DFT results

When the reaction PH3 → PH2* + H* on amorphous HfO2 surface with an OH density of 6.7 nm⁻² (1.19 nm² supercell, gas pressure 10 Pa) is calculated with transition-state theory on r2SCAN+rVV10 (remark: this method missed its lab check on sticking probabilities; a lower path may exist; one patch of a glass that a learned potential made; other bonds change too; the product can fall back, so it assumes a further step that takes 1 s; with estimated vibrations), the log10 of the net rate per site in s⁻¹, ignoring competing reactions (150 °C) is -26.6, the log10 of the net rate per site in s⁻¹, ignoring competing reactions (250 °C) is -23.8, the log10 of the net rate per site in s⁻¹, ignoring competing reactions (350 °C) is -21.9 and the log10 of the net rate per site in s⁻¹, ignoring competing reactions (450 °C) is -20.4. We ran r2SCAN+rVV10 on silver cluster (n = 4) on a monolayer MoS2 support (most stable configuration found, no reaction with the surface) (remark: this method missed its lab check; the program warned about an electronic state) and found that its energy to detach one atom as an isolated adatom is 1.28 eV. We ran ωB97M-V without VV10//ωB97X-D3(BJ) on gaseous TeO (name: tellurium monoxide) and found that its dipole moment is 3.12 D. When an O atom (bonded to 1 In, 2 Ga and 1 Zn; 3.40 Å from the defect) at an O vacancy (charge +2; the missing O was bonded to 2 In, 1 Ga and 1 Zn; nearest metals Ga at 2.2 Å, In at 2.3 Å, In at 2.6 Å, Zn at 3.7 Å and Zn at 3.7 Å) in amorphous InGaZnO4 with a low mass density of 5.53 g cm⁻³ is calculated with DFT (r2SCAN) (remark: such values missed their lab check; a learned potential made the glass; includes a lasting rearrangement of the glass), the quadrupole coupling C_Q of ¹⁷O is -3.89 MHz and the field-gradient asymmetry η is 0.80. When an AbA BcB-stacked WS2 bilayer at 0° twist (with -2% biaxial strain applied, stacking notation starts at the bottom, capitals mark anions) is calculated with rev-vdW-DF2 with spin-orbit coupling (remark: not checked against measurements), the valence band maximum relative to the vacuum above (at K) is -5.657 eV, the share of the valence band maximum on layer 1 from the bottom is 1 %, the share of the valence band maximum on layer 2 from the bottom is 99 %, the conduction band minimum relative to the vacuum above (at 0.53 of the way from Γ to K) is -4.334 eV, the share of the conduction band minimum on layer 1 from the bottom is 59 % and the share of the conduction band minimum on layer 2 from the bottom is 41 %. We ran r2SCAN ΔSCF on r2SCAN+rVV10 geometries on a Cl atom (bonded to Si, and to Ir of the surface) of intact adsorbed Si2Cl6 on 0.25 ML O(fcc)/Ir(111)-(2×2) (areal coverage of 0.98 per square nanometer) (remark: its lab check passed, but had no case like this; at best metastable, as a reacted form is lower) and found that its core-level Cl 2p3/2 binding energy (from the Fermi level, calibrated to one measured line) is 199.59 eV. When the ligand transfer O* + MoF6 → O-MoF5* + F*, which hands F to a top Zn atom (originally bonded to 3 O) on bare (10-10) face of hexagonal wurtzite ZnO (A = 1.34 nm² per surface cell) is calculated with transition-state theory on r2SCAN+rVV10 (remark: not checked against measurements; a higher saddle may lie on the way; the saddle may be that of another motion), the log10 of the rate constant of crossing the barrier in s⁻¹ (from the adsorbed state, 150 °C) is 8.9, the log10 of the rate constant of crossing the barrier in s⁻¹ (from the adsorbed state, 250 °C) is 9.7 and the log10 of the rate constant of crossing the barrier in s⁻¹ (from the adsorbed state, 350 °C) is 10.3. We ran DFT (r2SCAN) on O_i at the Σ17 (1 -5 5)/(-7 -1 1) asymmetric GB of bcc Mo, 61.9° misorientation (rank 45 among 60 sites, lowest MLIP energy first, solute density 0.71 nm⁻²) (remark: not checked against measurements) and found that its segregation energy from its most stable site in bulk Mo (negative if bound) is -0.44 eV. When potassium diffusing interstitially in AlN (path: the lowest for long-range travel within one plane, charge +1) is calculated with DFT (r2SCAN) (remark: depends on the cell's size; a rival form or path lies close; not checked against measurements), the migration volume (positive if pressure raises the barrier) is 4.3 Å³, the slope of the migration barrier with tensile biaxial strain in the (001) plane is -275 meV/%, the slope of the migration barrier with tensile strain under uniaxial stress along [100] (minimum over orientations) is -103 meV/% and the slope of the migration barrier with tensile strain under uniaxial stress along [100] (maximum over orientations) is -87 meV/%. We ran PBE0-D3(BJ)//ωB97X-D3(BJ) on the gas-phase reaction Hf(CH3O)3Cp + cyclo[OSiH2OSiH2OSiH2] → Hf(OSiH2OSiH2OSiH2OCH3)(CH3O)2Cp (second reactant: a molecular model of a siloxane ring of three Si; surface modeled: silica) (remark: not checked against measurements; the new group bends back onto the metal, which a surface may not allow; a species has a lower, rearranged form; the bond is only partly broken in the product) and found that its reaction enthalpy at 298 K is -52.2 kJ/mol. When h-BN-like Al0.67Sc0.33N with 16.7% Ga substitution on the cation sublattice, layers constrained to be planar (wz (0001) in-plane lattice, ε∥ = -1%, 1 SQS, Al24Sc16Ga8N48) is calculated with HSE06 on r2SCAN+rVV10 geometries (remark: not checked against measurements), the energy relative to the wurtzite film is 335.2 meV per formula unit. When the activated complex in the gas-phase reaction between SiCl3(CH2CH2CH3) and Si(OCH3)(OSiH3)3 yielding SiCl2(OCH3)(CH2CH2CH3) and SiCl(OSiH3)3 (singlet path; second reactant: a molecular model of a methoxy group; surface modeled: silica) is calculated with ωB97X-D3(BJ), the Si-Cl distance (breaking bond) is 2.64 Å, the Si-Cl Mayer bond order (breaking bond) is 0.36, the Si-O distance (breaking bond) is 1.81 Å, the Si-O Mayer bond order (breaking bond) is 0.69, the Si-O distance (forming bond) is 1.75 Å and the Si-O Mayer bond order (forming bond) is 0.82.